Simulation summary

Task: estimate the DFT-PBEsol result for a neutral U monovacancy in NaUO4 [R-3m] (simulation box of 24 atoms).
Answer: largest shift of a host atom 1.212 Å

Q: What does WC give for the (110) surface plane of BaScTe3 [C2/m] (film 11.0 angstroms in thickness) (remark: doubtful: it includes the strain energy of another functional's geometry)?
A: The surface energy is 0.28 J/m2.